First-principles data

formula, space group, case, functional, remark, result, expt.
ordered Al0.5In0.5P0.25As0.5Sb0.25, "Cmmm, #65", -, r2SCAN, -, E_f -0.08 eV per atom, -
HfNb5N6, C2/m, -, SevenNet-0 (machine-learned potential), -, E_f -1.16 eV per atom, -
w-boron nitride(10-10), -, 6.6 Å thick film, MS2, -, E_vac − E_CBM 1.11 eV, "BN (cubic, F-43m): electron affinity = -0.3 eV"
Cu, Fm-3m, "(111) surface, 12.6 Å film", PBE, -, avg. NN distance rNN 2.563 Å; slab thickness between the outermost nuclei 10.45 Å; minimum nearest-neighbour distance 2.561 Å, -
nickel subsulfide (Ni3S2), "R32, #155", "(0001) face, 7.1 Å thick film", RPBE, -, electron work function 5.15 eV, -
YGaSc3InN6, "Cm, #8", -, PET-OMAD-S (machine-learned potential), -, volume per atom 11.7 Å³/atom, -
Ti2W3(100), "C2/m, #12", 12.9 Å thick film, PBEsol, -, γ_surf 3.50 J m-2, -
HfZrCN, "P4/mmm, #123", -, PBEsol, -, "near-Fermi-level density of states (DOS, window half-width ≈ 0.2 eV) 0.238 states/eV per atom; Fermi velocity averaged over the Fermi surface 8.455 10⁵ m/s", -
TaSn3Se8, -, sheet, r2SCAN, -, electron work function 5.63 eV, -
Ti4CN3, P4/mmm, -, PBEsol, -, cell length a 2.988 Å; c 8.462 Å; D_calc 5.394 g/cm3; avg. NN distance rNN 2.104 Å; minimum nearest-neighbour distance 2.100 Å, -
rock-salt zirconium nitride(001), -, 9.1 Å thick film, r2SCAN+rVV10, doubtful: it includes the strain energy of another functional's geometry, γ_surf 1.90 J m-2, -
Ta2Nb4AsP5, Imm2, "Zr substituting for Nb (site 4 of 4), 12.5% Zr", HSEsol, doubtful, total spin moment ms of the cell 0.014 μ_B; maximum spin magnetic moment on a single atom 0.003 μ_B, -
yttrium niobate (YNbO4), "P2/c, #13", "(001) face, 8.0 Å thick film", PBE, -, E_vac − E_VBM 7.18 eV, -
Ga2AlAsSb2(100), "Imm2, #44", 4.3 Å thick film, PET-MAD-S 1.6+D3(BJ) (machine-learned potential), -, γ_surf 0.65 J m-2, -
ordered Ga0.5Al0.5N, "P3m1, #156", "substitutional Pb on the Ga site (PbGa) (site 1 of 2), site fraction 1/8", HSEsol, doubtful, total spin moment ms of the cell 0.500 μ_B; maximum spin magnetic moment on a single atom 0.124 μ_B, -
Sb2InP3(11-20), "P-6m2, #187", 9.2 Å thick film, r2SCAN+D3(BJ), -, "near-Fermi-level density of states (DOS, window half-width ≈ 0.2 eV) 0.285 states/eV per atom", -
molybdenum dichloride dioxide (MoO2Cl2), "Pmc21, #26", -, r2SCAN, -, calculated electronic band gap 2.22 eV, -
ordered Zn0.25Cd0.75Se0.5S0.25Te0.25, "Pm, #6", -, PET-MAD-S 1.6 (machine-learned potential), -, polycrystalline shear wave velocity 1.830 km/s; θD from elastic constants 202.1 K, -
lithium fluoride (LiF), "Fm-3m, #225", "(110) face, 4.3 Å thick film", PBEsol, -, calculated electronic band gap 5.78 eV, bulk LiF (Fm-3m): band gap = 14.2 eV
Co2TiSnO6, R3, -, r2SCAN, -, volume per atom 10.8 Å³/atom, -
aluminum chloride (AlCl3), -, "substitutional Ge on the Al site (GeAl) in a sheet, 25% Ge-doped", PBEsol, -, E_vac − E_CBM 6.12 eV, -
ordered Zr0.5Ti0.5GeSi(110), "F222, #22", 6.5 Å thick film, PBEsol, -, electron work function 4.33 eV, -
zinc-blende MgSe, F-43m, -, mBJ, -, mh* (harmonic average over directions) 0.718 m_e, -
Cu2InAlO4, P2/m, "neutral Cu vacancy (site 2 of 2), 32-atom cell, from the pure elements", PBEsol, -, energy of formation 1.41 eV, -
B3C6P2N, "P1, #1", -, PBE, -, electron effective mass m* 0.82 m_e, -
Li4AlTaO6, Amm2, "(010) surface, 5.2 Å film", PBEsol, -, avg. NN distance rNN 1.850 Å; slab thickness between the outermost nuclei 3.769 Å; minimum nearest-neighbour distance 1.733 Å, -
TlAs, -, "(110)-oriented film, ~9 Å thick, outermost As replaced by P", PBE+D3(BJ), -, E_vac − E_CBM 4.57 eV, -
ordered In0.4Ga0.4Al0.2As, "Cm, #8", "neutral As vacancy (VAs) (next to 3 Ga and 1 In), supercell of 30 atoms", r2SCAN, -, average outward breathing displacement of the defect's nearest neighbours -0.190 Å; greatest distance moved by any host atom 0.982 Å, -
ordered In0.2Ga0.8Sb(11-20), "R3m, #160", 8.9 Å thick film, r2SCAN, doubtful: it includes the strain energy of another functional's geometry, γ_surf 0.49 J m-2, -
B2 ruthenium aluminide, -, "neutral Ru vacancy (VRu), supercell of 32 atoms", r2SCAN, -, "near-Fermi-level density of states (DOS, window half-width ≈ 0.4 eV) 0.642 states/eV per atom", -
Zn3CdHg2S6, "P1, #1", -, PET-OMat-S (machine-learned potential), -, VRH shear modulus G 22.83 GPa; Hill Young's modulus EH 60.59 GPa; highest zone-center phonon frequency of the computed cell 304.2 cm⁻¹; mixing energy relative to ZnHgS2 and ZnCdS2 in the Cm structure -0.203 meV atom⁻¹; Poisson's ratio from the Hill-averaged bulk and shear moduli 0.327; longitudinal sound velocity vl (polycrystalline) 4.066 km/s, -
RbSn3, -, "(0001)-oriented film, with a thickness of about 8 Å", PBEsol, -, electron work function 2.26 eV, -